Calculated properties

We ran DD-PBE0 on HSE06 geometries on K on Zn's site in wurtzite ZnO [P63mc] (charge 0, spin 1/2, about Cs symmetry, nucleus: Zn with 4 O at 1.95 to 1.98 Å, 4.67 Å from the atom with the most spin, mean of 2 alike) (remark: the isotropic part lacks core polarization) and found that its isotropic hyperfine coupling constant of ⁶⁷Zn is -2.42 MHz and its ⁶⁷Zn dipolar hyperfine coupling T (A∥ = a_iso + 2T) is 0.54 MHz.